Calculated properties

- 4H-SiC, boron substituting for carbon paired with vanadium substituting for silicon, 4H polytype, 0 charge state, at the C site with 4 Si neighbors at 1.89 Å and the Si site with 4 C neighbors at 1.88–1.89 Å: DFT-r2SCAN (remark: such values missed their lab check) initial-state C 1s BE shift vs. the perfect crystal (avg. of 3 atoms, 2.4 Å from defect center) 0.04 eV, initial-state Si 2p BE shift vs. the perfect crystal (avg. of 3 atoms, 2.5 Å from defect center) -0.35 eV, initial-state Si 2p BE shift vs. the perfect crystal (avg. of 4 atoms, 3.2 Å from defect center) 0.06 eV, initial-state ΔBE(C 1s) vs. defect-free crystal (single atom at r = 3.3 Å from defect center) -0.09 eV, initial-state Si 2p BE shift vs. the perfect crystal (avg. of 3 atoms, 3.8 Å from defect center) 0.11 eV, initial-state ΔBE(C 1s) vs. defect-free crystal (single atom at r = 4.0 Å from defect center) 0.19 eV